Relaxed structures from a DFT study of the reaction O-H* + SiH3(NiPr2) → O-SiH3* + HNiPr2 (first ligand exchange) on hydroxylated monoclinic ZrO2(001), with 7.5 bridging OH per nm²

They can include metastable forms, forms that only their symmetry keeps from distorting, and reference structures, such as a clean host or a free molecule. Many lattices were held, and may come from another functional. Learned potentials proposed many of the starting structures, and made any amorphous part.

A slab (6 C, 33 H, 1 N, 72 O, 1 Si and 32 Zr atoms), relaxed in r2SCAN+rVV10 with the first 36 atoms held:
145
Lattice="10.2553 0 0 0 10.4642 0 0 0 30" pbc="T T F"
H 3.344 1.965 6.001
H 8.471 1.965 6.001
H 3.344 7.197 6
H 8.47 7.197 6.002
O 3.894 1.322 6.456
O 9.021 1.323 6.457
O 3.894 6.554 6.456
O 9.021 6.554 6.456
H 0.603 0.282 6.557
H 5.73 0.278 6.562
H 0.602 5.511 6.561
H 5.73 5.51 6.561
O 4.349 3.903 6.783
O 9.478 3.904 6.783
O 4.349 9.136 6.783
O 9.477 9.136 6.783
O 1.222 0.825 7.076
O 6.349 0.824 7.078
O 1.222 6.057 7.077
O 6.349 6.056 7.077
Zr 3.026 5.014 7.702
Zr 8.153 5.014 7.702
Zr 3.026 10.246 7.702
Zr 8.154 10.246 7.702
Zr 5.121 2.435 7.93
Zr 10.249 2.435 7.93
Zr 5.122 7.667 7.93
Zr 10.249 7.667 7.93
O 1.74 3.493 8.247
O 6.868 3.492 8.246
O 1.74 8.725 8.247
O 6.868 8.724 8.246
O 3.649 1.244 9.036
O 8.777 1.244 9.037
O 3.649 6.476 9.036
O 8.777 6.476 9.036
O 4.072 3.924 9.335
O 9.199 3.924 9.331
O 4.075 9.158 9.338
O 9.196 9.159 9.341
O 5.991 1.637 9.847
O 0.859 6.881 9.849
O 5.989 6.871 9.844
O 0.854 1.648 9.857
Zr 2.502 2.796 10.239
Zr 7.633 2.795 10.24
Zr 2.503 8.033 10.241
Zr 7.625 8.034 10.242
Zr 4.772 0.218 10.681
Zr 9.889 0.218 10.684
Zr 4.757 5.454 10.672
Zr 9.895 5.45 10.668
O 1.329 4.293 10.977
O 6.441 4.277 10.99
O 1.327 9.53 10.981
O 6.452 9.517 11.008
O 3.194 1.332 11.636
O 3.189 6.566 11.629
O 8.317 6.565 11.625
O 8.311 1.334 11.656
O 3.664 3.871 11.919
O 8.795 3.867 11.899
O 3.672 9.106 11.919
O 8.793 9.109 11.926
O 0.388 0.897 12.589
O 5.54 0.924 12.58
O 0.391 6.13 12.57
O 5.535 6.159 12.556
Zr 7.236 5.007 12.846
Zr 2.094 4.986 12.872
Zr 2.1 10.215 12.877
Zr 7.242 10.226 12.905
Zr 4.33 2.405 13.311
Zr 9.475 2.419 13.322
Zr 4.36 7.653 13.314
Zr 9.486 7.657 13.314
O 0.921 8.732 13.639
O 0.893 3.521 13.654
O 5.99 3.571 13.695
O 6.039 8.769 13.685
O 2.756 1.284 14.231
O 2.779 6.515 14.219
O 7.899 6.534 14.218
O 7.882 1.304 14.309
O 8.338 4.002 14.442
O 3.213 3.969 14.503
O 3.231 9.204 14.496
O 8.391 9.221 14.524
O 5.063 1.759 15.317
O 10.188 1.805 15.338
O 5.079 6.986 15.318
O 10.202 7.003 15.317
Zr 6.803 2.839 15.548
Zr 1.724 2.786 15.622
Zr 1.735 7.986 15.589
Zr 6.868 7.986 15.604
Zr 8.937 5.437 15.835
Zr 3.786 0.208 15.869
Zr 9.005 0.226 15.918
Zr 3.809 5.441 15.858
O 0.565 4.485 16.339
O 0.603 9.698 16.26
O 5.636 4.444 16.429
O 5.599 9.616 16.409
H 6.222 10.294 16.744
O 2.475 1.331 16.805
H 1.172 5.111 16.787
H 6.29 5.093 16.785
O 2.462 6.525 16.791
O 7.527 6.453 16.772
O 7.363 1.23 16.88
O 8.148 3.778 16.905
H 1.14 10.221 16.884
O 8.141 9.041 16.987
O 2.98 3.883 17.094
O 2.94 9.103 17.083
H 3.537 3.218 17.512
H 3.494 8.47 17.549
H 9.3 0.726 17.867
H 8.277 3.47 17.863
H 8.05 8.992 17.945
H 0.113 2.448 18.249
Si 7.769 1.218 18.548
H 6.364 1.605 18.957
H 9.901 4.893 18.956
H 1.3 4.281 19.09
H 7.82 10.349 19.245
N 8.583 2.61 19.273
C 10.067 2.735 19.263
H 7.223 4.995 19.332
H 6.016 3.707 19.486
C 0.285 4.173 19.479
H 0.211 0.75 20.039
C 6.823 4.23 20.005
H 1.586 1.862 20.133
C 0.499 1.787 20.235
C 7.915 3.258 20.446
H 0.306 4.451 20.537
H 8.691 3.853 20.932
H 6.395 4.734 20.877
H 6.538 1.712 21.137
H 0.239 2.031 21.27
C 7.404 2.271 21.497
H 8.182 1.557 21.778
H 7.101 2.814 22.398

A slab (6 C, 33 H, 1 N, 72 O, 1 Si and 32 Zr atoms), relaxed in r2SCAN+rVV10 with the first 36 atoms held:
145
Lattice="10.2553 0 0 0 10.4642 0 0 0 30" pbc="T T F"
H 3.344 1.965 6.001
H 8.471 1.965 6.001
H 3.344 7.197 6
H 8.47 7.197 6.002
O 3.894 1.322 6.456
O 9.021 1.323 6.457
O 3.894 6.554 6.456
O 9.021 6.554 6.456
H 0.603 0.282 6.557
H 5.73 0.278 6.562
H 0.602 5.511 6.561
H 5.73 5.51 6.561
O 4.349 3.903 6.783
O 9.478 3.904 6.783
O 4.349 9.136 6.783
O 9.477 9.136 6.783
O 1.222 0.825 7.076
O 6.349 0.824 7.078
O 1.222 6.057 7.077
O 6.349 6.056 7.077
Zr 3.026 5.014 7.702
Zr 8.153 5.014 7.702
Zr 3.026 10.246 7.702
Zr 8.154 10.246 7.702
Zr 5.121 2.435 7.93
Zr 10.249 2.435 7.93
Zr 5.122 7.667 7.93
Zr 10.249 7.667 7.93
O 1.74 3.493 8.247
O 6.868 3.492 8.246
O 1.74 8.725 8.247
O 6.868 8.724 8.246
O 3.649 1.244 9.036
O 8.777 1.244 9.037
O 3.649 6.476 9.036
O 8.777 6.476 9.036
O 4.071 3.925 9.337
O 9.199 3.925 9.334
O 4.073 9.157 9.338
O 9.197 9.156 9.34
O 0.861 1.642 9.847
O 5.99 1.64 9.846
O 0.86 6.876 9.846
O 5.989 6.873 9.845
Zr 2.502 2.798 10.241
Zr 7.63 2.798 10.24
Zr 2.503 8.029 10.241
Zr 7.627 8.03 10.243
Zr 4.768 0.22 10.677
Zr 9.893 0.22 10.676
Zr 4.762 5.453 10.676
Zr 9.892 5.452 10.674
O 1.324 4.29 10.988
O 6.446 4.284 10.992
O 1.323 9.516 10.991
O 6.449 9.514 11.001
O 3.195 1.333 11.63
O 8.32 1.333 11.631
O 3.192 6.567 11.631
O 8.32 6.567 11.63
O 3.666 3.875 11.92
O 8.795 3.873 11.909
O 3.671 9.105 11.922
O 8.795 9.108 11.93
O 0.405 0.912 12.568
O 5.536 0.92 12.574
O 0.4 6.148 12.577
O 5.534 6.156 12.569
Zr 2.102 4.992 12.877
Zr 7.232 4.995 12.871
Zr 2.103 10.222 12.876
Zr 7.236 10.227 12.888
Zr 4.354 2.42 13.314
Zr 9.487 2.421 13.307
Zr 4.362 7.656 13.318
Zr 9.483 7.658 13.318
O 0.903 3.529 13.666
O 6.014 3.552 13.686
O 0.898 8.77 13.681
O 6.027 8.778 13.697
O 2.771 1.29 14.226
O 7.911 1.305 14.231
O 2.783 6.524 14.23
O 7.903 6.533 14.228
O 3.225 3.978 14.507
O 8.354 3.99 14.476
O 3.227 9.21 14.503
O 8.36 9.229 14.528
O 5.065 1.775 15.327
O 10.208 1.77 15.326
O 5.085 6.999 15.348
O 10.204 7.011 15.339
Zr 1.731 2.771 15.609
Zr 6.856 2.775 15.601
Zr 1.732 8.007 15.608
Zr 6.861 8.017 15.629
Zr 8.951 5.436 15.843
Zr 3.817 0.213 15.861
Zr 8.937 0.238 15.896
Zr 3.817 5.441 15.864
O 0.573 4.475 16.342
O 5.646 4.437 16.434
O 0.53 9.647 16.404
O 5.649 9.667 16.427
O 7.466 1.242 16.766
O 2.477 1.307 16.797
H 1.191 5.118 16.755
H 6.295 5.075 16.8
O 2.455 6.523 16.797
O 7.594 6.524 16.792
H 6.28 10.326 16.803
H 1.137 10.228 16.902
O 8.162 3.817 16.977
O 2.978 3.876 17.099
O 2.973 9.105 17.084
O 8.122 9.109 17.112
H 3.553 3.21 17.49
H 8.712 8.441 17.477
H 3.535 8.457 17.518
H 8.372 3.487 17.882
H 9.899 1.207 18.008
H 9.059 5.505 18.643
H 0.539 3.538 18.73
H 0.527 5.872 18.936
H 6.53 4.144 19.083
C 9.895 5.373 19.337
H 7.991 0.605 19.425
Si 9.261 1.344 19.352
H 6.339 2.439 19.514
N 8.99 3.045 19.614
C 10.214 3.897 19.59
C 6.565 3.434 19.913
H 10.235 0.731 20.298
H 9.624 5.894 20.26
C 7.934 3.446 20.585
H 5.783 3.699 20.63
H 1.741 4.367 20.707
C 0.832 3.773 20.837
H 8.159 4.479 20.869
H 1.127 2.739 21.028
H 7.61 1.578 21.658
H 0.308 4.155 21.719
C 7.927 2.606 21.864
H 8.914 2.573 22.33
H 7.221 3.023 22.587

A slab (6 C, 33 H, 1 N, 72 O, 1 Si and 32 Zr atoms), relaxed in r2SCAN+rVV10 with the first 36 atoms held:
145
Lattice="10.2553 0 0 0 10.4642 0 0 0 30" pbc="T T F"
H 3.344 1.965 6.001
H 8.471 1.965 6.001
H 3.344 7.197 6
H 8.47 7.197 6.002
O 3.894 1.322 6.456
O 9.021 1.323 6.457
O 3.893 6.554 6.456
O 9.021 6.554 6.457
H 0.603 0.282 6.557
H 5.73 0.278 6.562
H 0.602 5.511 6.561
H 5.73 5.51 6.561
O 4.349 3.903 6.783
O 9.478 3.904 6.783
O 4.349 9.136 6.783
O 9.477 9.136 6.783
O 1.222 0.825 7.076
O 6.349 0.824 7.077
O 1.222 6.057 7.077
O 6.349 6.056 7.077
Zr 3.026 5.014 7.702
Zr 8.153 5.014 7.702
Zr 3.026 10.246 7.702
Zr 8.154 10.246 7.702
Zr 5.121 2.435 7.93
Zr 10.249 2.435 7.93
Zr 5.122 7.667 7.93
Zr 10.249 7.667 7.93
O 1.74 3.493 8.247
O 6.868 3.492 8.246
O 1.74 8.725 8.247
O 6.868 8.724 8.246
O 3.649 1.244 9.036
O 8.777 1.244 9.037
O 3.649 6.476 9.036
O 8.777 6.476 9.037
O 4.072 3.924 9.33
O 9.199 3.924 9.334
O 4.068 9.159 9.34
O 9.203 9.158 9.336
O 0.864 1.637 9.845
O 0.861 6.872 9.843
O 5.986 6.882 9.847
O 5.981 1.649 9.856
Zr 2.505 2.796 10.239
Zr 7.63 2.796 10.238
Zr 2.496 8.034 10.241
Zr 7.63 8.033 10.24
Zr 4.761 0.218 10.683
Zr 9.9 0.218 10.68
Zr 4.767 5.451 10.667
Zr 9.884 5.454 10.671
O 1.313 4.277 10.988
O 6.457 4.295 10.975
O 1.324 9.518 11.007
O 6.454 9.531 10.978
O 8.322 1.332 11.635
O 3.188 6.566 11.624
O 8.316 6.567 11.628
O 3.183 1.335 11.656
O 3.667 3.867 11.898
O 8.791 3.871 11.917
O 3.665 9.11 11.926
O 8.799 9.106 11.916
O 0.412 0.925 12.579
O 5.516 0.897 12.588
O 5.518 6.13 12.57
O 0.407 6.158 12.554
Zr 2.108 5.007 12.844
Zr 7.221 4.986 12.871
Zr 2.114 10.227 12.904
Zr 7.227 10.216 12.875
Zr 4.346 2.419 13.322
Zr 9.458 2.406 13.309
Zr 4.358 7.657 13.313
Zr 9.487 7.653 13.311
O 6.048 8.733 13.638
O 6.02 3.52 13.652
O 0.862 3.572 13.693
O 0.911 8.767 13.682
O 7.883 1.285 14.229
O 2.77 6.534 14.217
O 7.906 6.516 14.218
O 2.753 1.304 14.309
O 3.21 4.002 14.441
O 8.34 3.97 14.501
O 3.26 9.222 14.523
O 8.358 9.205 14.493
O 5.06 1.805 15.339
O 10.19 1.76 15.315
O 5.074 7.005 15.315
O 10.207 6.986 15.316
Zr 1.676 2.84 15.546
Zr 6.852 2.785 15.62
Zr 1.74 7.985 15.603
Zr 6.862 7.988 15.587
Zr 3.809 5.437 15.834
Zr 3.877 0.226 15.92
Zr 8.915 0.208 15.865
Zr 8.936 5.441 15.855
O 5.693 4.486 16.336
O 5.731 9.699 16.262
O 0.508 4.444 16.427
O 0.475 9.617 16.404
H 1.098 10.295 16.74
O 7.603 1.329 16.802
H 1.162 5.091 16.788
H 6.3 5.111 16.787
O 2.401 6.455 16.772
O 7.59 6.525 16.788
O 2.234 1.231 16.879
O 3.02 3.78 16.904
H 6.274 10.227 16.878
O 3.014 9.042 16.987
O 8.108 3.882 17.092
O 8.072 9.102 17.079
H 8.667 3.219 17.511
H 8.624 8.468 17.546
H 4.167 0.726 17.871
H 3.149 3.472 17.864
H 2.933 8.982 17.946
H 5.236 2.449 18.244
Si 2.635 1.225 18.547
H 1.23 1.621 18.95
H 4.784 4.894 18.958
H 6.435 4.271 19.091
N 3.452 2.617 19.269
C 4.937 2.735 19.259
H 2.105 5.008 19.326
H 2.681 10.359 19.25
H 0.887 3.732 19.491
C 5.418 4.169 19.479
H 5.319 0.745 20.034
C 1.702 4.249 20.004
H 6.706 1.843 20.121
C 5.619 1.779 20.228
C 2.787 3.268 20.443
H 5.441 4.444 20.538
H 3.567 3.857 20.93
H 1.283 4.76 20.877
H 1.403 1.725 21.128
H 5.367 2.026 21.264
C 2.268 2.284 21.492
H 3.044 1.57 21.779
H 1.959 2.828 22.389

A slab (6 C, 33 H, 1 N, 72 O, 1 Si and 32 Zr atoms), relaxed in r2SCAN+rVV10 with the first 36 atoms held:
145
Lattice="10.2553 0 0 0 10.4642 0 0 0 30" pbc="T T F"
H 3.344 1.965 6.001
H 8.471 1.965 6.001
H 3.344 7.197 6
H 8.47 7.197 6.002
O 3.894 1.322 6.456
O 9.021 1.323 6.457
O 3.893 6.554 6.456
O 9.021 6.554 6.457
H 0.603 0.282 6.557
H 5.73 0.278 6.562
H 0.602 5.511 6.561
H 5.73 5.51 6.561
O 4.349 3.903 6.783
O 9.478 3.904 6.783
O 4.349 9.136 6.783
O 9.477 9.136 6.783
O 1.222 0.825 7.076
O 6.349 0.824 7.077
O 1.222 6.057 7.077
O 6.349 6.056 7.077
Zr 3.026 5.014 7.702
Zr 8.153 5.014 7.702
Zr 3.026 10.246 7.702
Zr 8.154 10.246 7.702
Zr 5.121 2.435 7.93
Zr 10.249 2.435 7.93
Zr 5.122 7.667 7.93
Zr 10.249 7.667 7.93
O 1.74 3.493 8.247
O 6.868 3.492 8.246
O 1.74 8.725 8.247
O 6.868 8.724 8.246
O 3.649 1.244 9.036
O 8.777 1.244 9.037
O 3.649 6.476 9.036
O 8.777 6.476 9.037
O 4.071 3.924 9.334
O 9.199 3.923 9.331
O 4.075 9.158 9.336
O 9.196 9.159 9.341
O 5.991 1.638 9.846
O 0.86 6.879 9.846
O 5.988 6.872 9.842
O 0.854 1.646 9.855
Zr 2.501 2.796 10.237
Zr 7.633 2.795 10.24
Zr 2.502 8.034 10.239
Zr 7.623 8.035 10.241
Zr 4.773 0.218 10.68
Zr 9.887 0.22 10.684
Zr 4.755 5.454 10.67
Zr 9.894 5.451 10.667
O 1.324 4.29 10.98
O 6.441 4.278 10.986
O 1.323 9.529 10.981
O 6.453 9.519 11.007
O 3.194 1.332 11.633
O 3.187 6.567 11.627
O 8.316 6.565 11.622
O 8.309 1.334 11.659
O 3.66 3.872 11.916
O 8.794 3.865 11.9
O 3.671 9.107 11.915
O 8.793 9.111 11.927
O 0.389 0.903 12.587
O 5.538 0.923 12.581
O 0.391 6.135 12.568
O 5.533 6.158 12.552
Zr 7.236 5.009 12.841
Zr 2.09 4.987 12.873
Zr 2.099 10.217 12.874
Zr 7.242 10.228 12.908
Zr 4.326 2.406 13.305
Zr 9.473 2.417 13.328
Zr 4.357 7.652 13.308
Zr 9.486 7.661 13.312
O 0.919 8.738 13.643
O 0.881 3.531 13.669
O 5.985 3.574 13.69
O 6.043 8.76 13.675
O 2.751 1.286 14.226
O 2.778 6.515 14.217
O 7.903 6.536 14.212
O 7.88 1.308 14.315
O 8.329 4.006 14.44
O 3.209 3.969 14.5
O 3.231 9.203 14.491
O 8.389 9.228 14.528
O 5.059 1.763 15.307
O 10.188 1.8 15.348
O 5.083 6.978 15.31
O 10.203 7.002 15.315
Zr 6.796 2.839 15.539
Zr 1.721 2.79 15.63
Zr 1.735 7.989 15.589
Zr 6.871 7.978 15.592
Zr 8.95 5.43 15.829
Zr 3.788 0.208 15.859
Zr 8.998 0.23 15.945
Zr 3.815 5.436 15.854
O 0.594 9.694 16.28
O 0.572 4.501 16.356
O 5.654 4.45 16.432
O 5.597 9.605 16.382
H 6.216 10.29 16.71
O 2.477 1.325 16.795
H 1.191 5.13 16.788
H 6.311 5.114 16.765
O 7.529 6.431 16.762
O 2.47 6.527 16.785
O 7.318 1.22 16.871
O 8.188 3.739 16.899
H 1.149 10.226 16.881
O 8.134 9.023 16.984
O 2.992 3.881 17.085
O 2.945 9.103 17.078
H 3.525 3.221 17.541
H 3.505 8.469 17.535
H 8.406 3.376 17.804
H 9.224 0.717 17.907
H 8.041 8.96 17.941
H 0.693 2.179 18.405
Si 7.593 1.17 18.555
H 6.144 1.502 18.879
H 0.415 3.864 18.885
H 8.286 5.272 19.06
H 7.654 10.283 19.198
C 0.56 2.849 19.259
H 6.542 3.555 19.327
N 8.343 2.527 19.379
H 1.49 2.826 19.837
H 10.037 0.262 19.92
C 7.408 3.511 19.998
C 9.639 2.397 20.11
C 7.999 4.919 20.053
H 7.247 5.612 20.439
C 9.88 1.01 20.701
H 8.869 4.981 20.713
H 9.57 3.084 20.959
H 9.039 0.692 21.322
H 0.523 1.03 21.325
H 6.425 2.082 21.297
C 6.91 3.059 21.368
H 6.185 3.774 21.768
H 7.731 2.985 22.088

A slab (6 C, 33 H, 1 N, 72 O, 1 Si and 32 Zr atoms), relaxed in r2SCAN+rVV10 with the first 36 atoms held:
145
Lattice="10.2553 0 0 0 10.4642 0 0 0 30" pbc="T T F"
H 3.344 1.965 6.001
H 8.471 1.965 6.001
H 3.344 7.197 6
H 8.47 7.197 6.002
O 3.894 1.322 6.456
O 9.021 1.323 6.457
O 3.893 6.554 6.456
O 9.021 6.554 6.457
H 0.603 0.282 6.557
H 5.73 0.278 6.562
H 0.602 5.511 6.561
H 5.73 5.51 6.561
O 4.349 3.903 6.783
O 9.478 3.904 6.783
O 4.349 9.136 6.783
O 9.477 9.136 6.783
O 1.222 0.825 7.076
O 6.349 0.824 7.077
O 1.222 6.057 7.077
O 6.349 6.056 7.077
Zr 3.026 5.014 7.702
Zr 8.153 5.014 7.702
Zr 3.026 10.246 7.702
Zr 8.154 10.246 7.702
Zr 5.121 2.435 7.93
Zr 10.249 2.435 7.93
Zr 5.122 7.667 7.93
Zr 10.249 7.667 7.93
O 1.74 3.493 8.247
O 6.868 3.492 8.246
O 1.74 8.725 8.247
O 6.868 8.724 8.246
O 3.649 1.244 9.036
O 8.777 1.244 9.037
O 3.649 6.476 9.036
O 8.777 6.476 9.037
O 4.071 3.924 9.331
O 9.2 3.924 9.334
O 4.069 9.159 9.34
O 9.203 9.158 9.336
O 0.864 1.637 9.846
O 0.861 6.871 9.843
O 5.986 6.881 9.848
O 5.981 1.649 9.856
Zr 2.505 2.796 10.24
Zr 7.63 2.796 10.238
Zr 2.497 8.034 10.241
Zr 7.631 8.033 10.24
Zr 4.761 0.219 10.683
Zr 9.9 0.218 10.68
Zr 4.768 5.451 10.668
Zr 9.886 5.453 10.672
O 1.313 4.276 10.991
O 6.457 4.293 10.976
O 1.324 9.518 11.006
O 6.455 9.531 10.979
O 8.323 1.332 11.635
O 3.189 6.565 11.624
O 8.318 6.567 11.627
O 3.184 1.335 11.656
O 3.667 3.868 11.901
O 8.793 3.871 11.917
O 3.666 9.11 11.924
O 8.8 9.107 11.916
O 0.413 0.925 12.579
O 5.517 0.899 12.589
O 5.52 6.131 12.569
O 0.408 6.158 12.555
Zr 2.109 5.006 12.849
Zr 7.223 4.986 12.871
Zr 2.115 10.228 12.903
Zr 7.229 10.217 12.875
Zr 4.348 2.42 13.323
Zr 9.462 2.409 13.311
Zr 4.36 7.657 13.311
Zr 9.488 7.654 13.31
O 6.05 8.734 13.637
O 6.02 3.524 13.657
O 0.866 3.571 13.699
O 0.913 8.77 13.682
O 7.888 1.287 14.23
O 2.775 6.534 14.216
O 7.909 6.516 14.217
O 2.755 1.304 14.308
O 3.211 4.002 14.448
O 8.342 3.971 14.499
O 3.263 9.221 14.519
O 8.361 9.206 14.493
O 5.062 1.804 15.337
O 10.196 1.761 15.321
O 5.077 7.004 15.315
O 10.209 6.988 15.315
Zr 1.682 2.838 15.56
Zr 6.855 2.786 15.621
Zr 1.742 7.986 15.601
Zr 6.866 7.987 15.587
Zr 3.815 5.438 15.836
Zr 3.879 0.222 15.912
Zr 8.92 0.207 15.866
Zr 8.941 5.441 15.854
O 5.698 4.487 16.346
O 5.734 9.699 16.26
O 0.518 4.45 16.428
O 0.479 9.618 16.408
O 7.605 1.327 16.802
H 1.172 5.108 16.773
H 6.309 5.109 16.795
O 2.398 6.451 16.767
O 7.595 6.524 16.787
H 1.103 10.292 16.75
O 2.249 1.229 16.883
O 3.033 3.781 16.916
H 6.277 10.23 16.874
O 3.02 9.037 16.983
O 8.121 3.878 17.084
O 8.075 9.101 17.078
H 8.68 3.218 17.506
H 8.626 8.468 17.549
H 4.183 0.718 17.859
H 3.213 3.462 17.861
H 2.937 8.983 17.942
H 5.284 2.434 18.179
Si 2.696 1.226 18.549
H 1.305 1.662 18.975
H 5.165 4.8 18.97
C 5.047 2.639 19.231
H 2.419 5.075 19.241
H 2.714 10.351 19.243
N 3.557 2.598 19.281
H 6.703 3.993 19.258
C 5.648 4.004 19.542
H 6.79 1.482 19.742
H 5.283 0.57 19.864
C 5.74 1.546 20.045
H 1.816 2.887 20.321
C 2.709 4.79 20.257
C 2.837 3.27 20.401
H 3.624 5.325 20.515
H 5.584 4.256 20.602
H 1.925 5.142 20.935
H 5.705 1.748 21.118
C 3.326 2.879 21.793
H 3.37 1.793 21.905
H 4.313 3.289 22.02
H 2.631 3.269 22.542

A slab (6 C, 33 H, 1 N, 72 O, 1 Si and 32 Zr atoms), relaxed in r2SCAN+rVV10 with the first 36 atoms held:
145
Lattice="10.2553 0 0 0 10.4642 0 0 0 30" pbc="T T F"
H 3.344 1.965 6.001
H 8.471 1.965 6.001
H 3.344 7.197 6
H 8.47 7.197 6.002
O 3.894 1.322 6.456
O 9.021 1.323 6.457
O 3.894 6.554 6.456
O 9.021 6.554 6.456
H 0.603 0.282 6.557
H 5.73 0.278 6.562
H 0.602 5.511 6.561
H 5.73 5.51 6.561
O 4.349 3.903 6.783
O 9.478 3.904 6.783
O 4.349 9.136 6.783
O 9.477 9.136 6.783
O 1.222 0.825 7.076
O 6.349 0.824 7.078
O 1.222 6.057 7.077
O 6.349 6.056 7.077
Zr 3.026 5.014 7.702
Zr 8.153 5.014 7.702
Zr 3.026 10.246 7.702
Zr 8.154 10.246 7.702
Zr 5.121 2.435 7.93
Zr 10.249 2.435 7.93
Zr 5.122 7.667 7.93
Zr 10.249 7.667 7.93
O 1.74 3.493 8.247
O 6.868 3.492 8.246
O 1.74 8.725 8.247
O 6.868 8.724 8.246
O 3.649 1.244 9.036
O 8.777 1.244 9.037
O 3.649 6.476 9.036
O 8.777 6.476 9.036
O 4.072 3.925 9.336
O 9.198 3.925 9.338
O 4.07 9.156 9.34
O 9.2 9.157 9.339
O 0.862 1.64 9.847
O 5.988 1.642 9.847
O 0.86 6.874 9.847
O 5.988 6.873 9.846
Zr 2.501 2.799 10.241
Zr 7.629 2.798 10.241
Zr 2.499 8.03 10.243
Zr 7.629 8.03 10.241
Zr 4.764 0.22 10.675
Zr 9.894 0.221 10.678
Zr 4.763 5.453 10.676
Zr 9.889 5.453 10.676
O 1.318 4.285 10.993
O 6.447 4.285 10.993
O 1.32 9.514 11.002
O 6.449 9.516 10.992
O 3.191 1.333 11.63
O 8.321 1.334 11.632
O 3.19 6.567 11.631
O 8.318 6.567 11.63
O 3.666 3.874 11.913
O 8.791 3.875 11.921
O 3.666 9.108 11.929
O 8.797 9.106 11.924
O 0.405 0.919 12.577
O 5.533 0.917 12.568
O 0.403 6.155 12.572
O 5.528 6.15 12.575
Zr 2.101 4.995 12.874
Zr 7.228 4.992 12.878
Zr 2.106 10.226 12.887
Zr 7.227 10.221 12.878
Zr 4.359 2.422 13.309
Zr 9.475 2.418 13.316
Zr 4.352 7.654 13.32
Zr 9.488 7.658 13.317
O 0.884 3.548 13.683
O 6.021 3.542 13.682
O 0.899 8.777 13.696
O 6.023 8.768 13.679
O 2.783 1.305 14.228
O 7.891 1.292 14.23
O 2.771 6.532 14.231
O 7.91 6.525 14.227
O 3.222 3.99 14.48
O 8.347 3.979 14.505
O 3.231 9.228 14.527
O 8.352 9.21 14.504
O 5.076 1.773 15.331
O 10.186 1.777 15.33
O 5.075 7.005 15.336
O 10.213 7.003 15.35
Zr 1.725 2.771 15.594
Zr 6.852 2.78 15.62
Zr 1.732 8.019 15.631
Zr 6.857 8.004 15.606
Zr 3.822 5.432 15.85
Zr 3.807 0.235 15.893
Zr 8.937 0.213 15.862
Zr 8.947 5.442 15.86
O 0.523 4.44 16.427
O 5.693 4.479 16.381
O 5.655 9.646 16.395
O 0.518 9.672 16.421
O 2.331 1.232 16.757
O 7.593 1.305 16.803
H 1.171 5.073 16.803
H 6.317 5.113 16.796
O 2.473 6.527 16.797
O 7.589 6.525 16.793
H 1.152 10.341 16.78
H 6.264 10.229 16.889
O 3.025 3.81 16.982
O 8.121 3.876 17.089
O 2.988 9.11 17.113
O 8.097 9.106 17.085
H 8.689 3.213 17.495
H 3.58 8.448 17.484
H 8.655 8.453 17.517
H 3.199 3.479 17.893
H 4.667 1.096 18.045
H 1.097 3.156 18.646
H 6.066 2.952 18.758
H 3.217 5.506 19.019
H 4.958 5.155 19.136
H 2.481 1.152 19.184
Si 5.04 1.98 19.18
C 1.099 2.696 19.636
N 3.595 2.831 19.645
H 0.27 1.983 19.687
C 4.032 5.279 19.711
C 2.411 1.967 19.916
H 5.609 1.072 20.214
H 0.896 3.478 20.374
H 4.167 6.139 20.373
C 3.739 4.024 20.527
H 2.769 4.162 21.014
H 5.797 3.786 21.196
C 2.406 1.364 21.32
H 1.57 0.666 21.424
H 3.33 0.816 21.525
C 4.789 3.836 21.622
H 2.285 2.137 22.086
H 4.615 2.925 22.198
H 4.774 4.685 22.312
